LiCr2SbO6 in R3 by HSE06 -> sizes of the largest moments within atomic spheres (Cr) 2.50 μB
BePH3 in C2 by r²SCAN+rVV10 -> mean Bader basin volume (Be) 2.3 Å³, mean Bader basin volume (P) 25.6 Å³, mean Bader basin volume (H) 11.3 Å³
CoTa2S5 in Cmcm by r²SCAN+rVV10 -> electrons per atom (filled shells, Co 3d) 7.7, band centre from the Fermi level (filled shells, Co 3d) -2.55 eV, electrons per atom (filled shells, Ta 5d) 3.8, electrons per atom (filled shells, S 3p) 4.5, band centre from the Fermi level (filled shells, S 3p) -3.72 eV
PrCuGa3 in I4mm by r2SCAN -> interband ε2 (3 eV) 17, interband ε2 (5 eV) 8.1
DyCuPb in P63mc by r2SCAN -> electrons per atom (filled shells, Dy 5d) 2.2, band centre from the Fermi level (filled shells, Dy 5d) -2.59 eV, electrons per atom (filled shells, Cu 3d) 9.7, band centre from the Fermi level (filled shells, Cu 3d) -3.44 eV, electrons per atom (filled shells, Pb 6s) 1.5, band centre from the Fermi level (filled shells, Pb 6s) -9.51 eV
Ba2Pd6InB in R-3m by r2SCAN -> states at the Fermi level per eV per atom of its element (Ba 5d) 0.35, states at the Fermi level per eV per atom of its element (Pd 4d) 0.17, states at the Fermi level per eV per atom of its element (In 5s) 0.054, states at the Fermi level per eV per atom of its element (In 5p) 0.52, states at the Fermi level per eV per atom of its element (B 2p) 0.75
NbSbO4 in Pnna, 121Sb nuclear gamma resonance (NGR) spectrum by r2SCAN -> isomer shift against InSb (Sb) -5.43 mm/s, quadrupole coupling (Sb) 14.82 mm/s, field gradient Vzz (Sb) -33.8 ×10²¹ V/m², field gradient's asymmetry (Sb) 0.39
Rb2Pa(PO4)2 in P-3 by r2SCAN -> electron effective mass 8.30 electron masses